Crystal & System & Theory & Remark & Result \\
\hline
a free-standing (-111) film of 5 cation layers cut from monoclinic (P21/c) Hf0.5Zr0.5O2 & Hf and Zr in alternate planes, with 1 NH3 taken up on each face per 44 Å² cell & r2SCAN+rVV10 & not checked against measurements & average cation Bader charge in cation layer 1 from the surface (averaged over both surfaces) 2.63 e; average cation Bader charge in cation layer 2 from the surface (averaged over both surfaces) 2.67 e; average cation Bader charge in cation layer 3 from the surface (averaged over both surfaces) 2.67 e \\
5-cation-layer free-standing (111) slab of cubic P$\bar{4}$3m HfO$_2$ & in-plane lattice relaxed, with areas as cut, bare, held to its symmetry & r2SCAN+rVV10 & not checked against measurements; keeps its phase only while its symmetry is held & mean cation q$_{Bader}$ (cation layer 1 from the higher-E$_{vac}$ face) 2.67 e; mean cation q$_{Bader}$ (cation layer 2 from the higher-E$_{vac}$ face) 2.68 e; mean cation q$_{Bader}$ (cation layer 3 from the higher-E$_{vac}$ face) 2.68 e; mean cation q$_{Bader}$ (cation layer 4 from the higher-E$_{vac}$ face) 2.68 e; mean cation q$_{Bader}$ (cation layer 5 from the higher-E$_{vac}$ face) 2.67 e \\
substrate-free ZrO$_2$ film 10 cation layers thick, cut parallel to the (101) plane of the tetragonal P42/nmc crystal & indexed with a = 3.6 Å, b = 3.6 Å, c = 5.2 Å, no adsorbates & r2SCAN+rVV10 & not checked against measurements & average cation Bader charge in cation layer 1 from the surface (averaged over both surfaces) 2.67 e; average cation Bader charge in cation layer 2 from the surface (averaged over both surfaces) 2.69 e; average cation Bader charge in cation layer 3 from the surface (averaged over both surfaces) 2.69 e; average cation Bader charge in cation layer 4 from the surface (averaged over both surfaces) 2.69 e; average cation Bader charge in cation layer 5 from the surface (averaged over both surfaces) 2.69 e \\
a free-standing (001) film of 6 cation layers cut from anatase (I41/amd) TiO2 & 2×2 cell, with 6 HF taken up on each face per 57 Å² cell & r2SCAN+rVV10 & not checked against measurements & average cation Bader charge in cation layer 1 from the surface (averaged over both surfaces) 2.42 e; average cation Bader charge in cation layer 2 from the surface (averaged over both surfaces) 2.36 e; average cation Bader charge in cation layer 3 from the surface (averaged over both surfaces) 2.36 e \\